DFT results

With r²SCAN, we obtain for orthorhombic Zr8FeRh3 in C222, No. 21 a log-log slope of magnetic moment versus volume of 2.03 and a B of 121 GPa.